Computed values

When the aqueous conversion of [Zr(C4H3O6)(OH)2(H2O)2]⁻ (distorted pentagonal bipyramidal, singlet, ligand bound by 1 alcohol O, 1 alcohol OH and 1 carboxyl O, protonated at coordinated alcohol O) to [Zr(C4H3O6)(OH)2(H2O)]⁻ (octahedral, singlet, ligand bound by 1 alcohol O and 2 carboxyl O, protonated at alcohol O) (balanced by liquid water; ligand, in any protonation state: L-tartrate) is calculated with ωB97M-V/SMD//B3LYP-D4 with no outer waters (remark: not checked against measurements), the standard Gibbs energy change at 25 °C is -19.4 kJ/mol.